{"compound": "h-boron nitride", "system": "Al-N pair (Al_B–N_B), at the measured lattice, charge +1, spin 1/2, about C1 symmetry, nucleus: B with 3 N at 1.43 to 1.48 Å, 2.47 Å from the atom with the most spin", "method": "hybrid DFT (HSE06)", "nuclear quadrupole coupling constant of ¹¹B [MHz]": 3.45, "asymmetry parameter of the electric-field-gradient (EFG) tensor": 0.39, "atomic spin population (Voronoi partitioning) [electrons]": 0.009, "atomic s spin population ρ_s (PAW sphere) [electrons]": -0.001, "p-orbital spin population in the atom's PAW sphere [electrons]": 0.001}